First-principles data

tetragonal RbLiZnPo2 (space group No. 119) by r2SCAN shifted to the HSE06 gap + SOC -> long-wavelength refractive index 2.81, clamped-ion dielectric permittivity ε(∞) 7.91, real refractive index (589 nm) 3.13, long-wavelength birefringence 0.020, birefringence at 589 nm 0.280, direct optical absorption onset E_onset at 1 μm⁻¹ 0.83 eV